Computed values

r²SCAN+rVV10 with HSE06 band edges predicts that Fm-3m LiF(100) on P-421m BaTe3(001) has a valence offset (film less substrate) of -3.52 eV and a conduction offset (film less substrate) of 6.95 eV.